r2SCAN+rVV10 gives BaMg2NiH8 (R-3m) a heat of formation of -0.34 eV/atom.